Computed values

- Cd3Hg3S3TeSe2 [P31m]: PET-OMAD-S+D3(BJ) (machine-learned potential) shear modulus (Hill average) 12.62 GPa, Young's modulus (Hill average) 35.26 GPa, highest zone-centre vibration of the computed cell 278.9 cm⁻¹, energy of mixing from CdHgSSe and CdHgSTe in the P3m1 structure -1.292 meV/atom
- Sc3HfZr2FeTe2 [Pm]: MACE-MPA-0 (machine-learned potential) shear modulus (Hill average) 37.24 GPa, Young's modulus (Hill average) 96.01 GPa, highest zone-centre vibration of the computed cell 200.2 cm⁻¹, energy of mixing from Sc3Zr3FeTe2 and Sc3Hf3FeTe2 in the Amm2 structure -11.60 meV/atom, Poisson's ratio (Hill average) 0.289, longitudinal speed of sound in a polycrystal 4.259 km/s
- TiTaGe2 (titanium tantalum germanide) [Amm2]: PET-OMat-S (machine-learned potential) (remark: doubtful) shear modulus (Hill average) 38.40 GPa, Young's modulus (Hill average) 105.5 GPa, Poisson's ratio (Hill average) 0.373, longitudinal speed of sound in a polycrystal 4.526 km/s, transverse speed of sound in a polycrystal 2.035 km/s, elastic Debye temperature 267.1 K
- ZrSnS4 (zirconium tin sulfide) [Imma]: MACE-MPA-0+D3(BJ) (machine-learned potential) shear modulus (Hill average) 24.80 GPa, Young's modulus (Hill average) 64.03 GPa, Poisson's ratio (Hill average) 0.291, longitudinal speed of sound in a polycrystal 4.548 km/s, transverse speed of sound in a polycrystal 2.469 km/s, elastic Debye temperature 288.3 K
- RuFeCoSi (ruthenium iron cobalt silicide) [F-43m]: MACE-MPA-0 (machine-learned potential) shear modulus (Hill average) 99.42 GPa, Young's modulus (Hill average) 262.3 GPa, elastic constant C11 335.6 GPa, elastic constant C12 194.3 GPa, elastic constant C44 125.0 GPa, Poisson's ratio (Hill average) 0.319
- HfTiNbN3 [Imm2]: PET-OMat-S (machine-learned potential) shear modulus (Hill average) 124.6 GPa, Young's modulus (Hill average) 323.6 GPa